First-principles data

According to r2SCAN+rVV10, CsKNaBi (P3̄m1) has an E_f of -0.53 eV atom⁻¹.
According to r2SCAN, Nb₄Pd₄Pt₃ (C2/m) has a spectral position of the reflectivity minimum of 440 nm and a reflectivity at the dip of 53 %.
At the r2SCAN+rVV10 level, YAgTeS (P2₁) shows an E_above_hull of 92 meV/atom, a crystal binding energy relative to isolated atoms of 4.57 eV atom⁻¹, a density of 5.85 g/cm³ and a ΔHf (incl. SOC) of -1.296 eV atom⁻¹.
According to r2SCAN, Ca₃LaSi₈ (P4̄m2) has a small-sphere absorption in water over the 400–700 nm range of 19 μm²/μm³ and a small-sphere absorption in water over the 700–1350 nm range of 5.7 μm²/μm³.